Formula & Space group & System & Method & Remark & Result \\
\hline
CaNi4Si6 & I-42m & (001) surface, 4.2 Å film & DFT (LDA) & doubtful: it includes the strain energy of another functional's geometry & specific surface energy 1.76 J/m2 \\
Zr4Ru & I4/m & - & DFT (LDA) & - & electronic density of states near the Fermi level (within about 0.4 eV) 1.118 states/eV per atom \\
Co5 Ir1 Ru4 & No. 156 & - & DFT (PBEsol) & - & elastic modulus C$_{13}$ 158.5 GPa; elastic modulus C$_{33}$ 502.7 GPa; elastic modulus C$_{44}$ 122.0 GPa; highest spin magnetic moment among all atomic sites 1.698 μB; ν$_{H}$ 0.277 \\
wolframite-type GaTaO$_{4}$ & - & (010) slab, film thickness 16.7 Å & DFT (r2SCAN) & - & E$_{vac}$ − E$_{VBM}$ 7.89 eV \\
Ga3 P1 Sb2 & No. 25 & substitutional tellurium impurity at the antimony site (site 3 of 3), substituted fraction x = 1/8 & DFT (r2SCAN) & - & lattice parameter along the a axis 4.186 Å; b-axis length 12.73 Å; c lattice constant 5.867 Å; mean dopant–neighbour distance over the 4 closest atoms 2.760 Å; change in average atomic volume 1.373 % \\
Ag1 Cu1 Sc1 Y1 & - & (110) film, ca. 10 Å thick, outermost yttrium exchanged for lanthanum & DFT (PBEsol) & - & vacuum work function 2.97 eV \\
L12 TiRh$_{3}$ & - & substitutional scandium impurity at the titanium site, substituted fraction x = 1/8 & r2SCAN+SOC & - & energy of substitution 0.18 eV \\
In1 Y2 Zn1 & No. 225 & (110) slab, film thickness 12.8 Å & TM & - & vacuum work function 3.74 eV \\
Rb2CdF2Cl2 & - & (100) film, about 9 Å thick (on the ordered crystal's own axes), with Zn for the outermost Cd & vdW-DF-cx & - & E$_{vac}$ − E$_{VBM}$ 5.92 eV \\
GaTe & R-3m & sheet, 1 layer & rVV10 & - & cleavage energy 0.32 J/m2 \\
Np1 O1 Se1 & No. 129 & substitutional antimony impurity at the selenium site, substituted fraction x = 1/8 & PBEsol+U & doubtful & electronic density of states near the Fermi level (within about 0.4 eV) 0.446 states/eV per atom; spin polarization P close to the Fermi level 34.61 % \\
Fe15 Si1 & No. 221 & neutral vacancy on the iron sublattice (site 2 of 4), 32-atom supercell & DFT (PBEsol) & - & electronic density of states near the Fermi level (within about 0.4 eV) 1.003 states/eV per atom; spin polarization P close to the Fermi level 14.32 %; net μ$_{spin}$ per cell 60.26 μB; highest spin magnetic moment among all atomic sites 2.330 μB \\